DFT results

DFT-r2SCAN run on Al4SnSiS2 [I-4, No. 82] finished: volumetric mass density = 2.856 g/cm3, average nearest-neighbour interatomic distance = 2.448 angstrom, lattice parameter a = 5.673 angstrom, unit-cell parameter c = 11.52 angstrom, average S-site bond length (4 nearest neighbors) = 2.435 angstrom
DFT (LDA) run on tin triphosphide [Pmm2, No. 25] finished: calculated bandgap energy = 0.0 eV
DFT-HSE06 run on CaPd2AgZn2 [P-3m1, No. 164] finished: bulk modulus B = 67 GPa
DFT-r2SCAN run on Hg2Zn3S2Te3 [R3m] (remark: without LO-TO splitting) finished: highest Γ-point phonon frequency = 310 cm⁻¹